At the GW (G0W0@r²SCAN) level, Pr₂O₂S [P3̄m1, #164] (remark: 4f levels left out) shows a calculated least direct gap of 5.02 eV, a quasiparticle weight at valence top of 0.78 and a quasiparticle weight at conduction bottom of 0.83.